PET-MAD-S 1.6 (machine-learned potential) run on Ta2Al (space group I4/mmm) finished: V/N = 17.4 Å^3/atom